CsLuHf2O6 (space group Pmm2, No. 25) by r²SCAN -> total magnetic moment per atom 0.0 μB per atom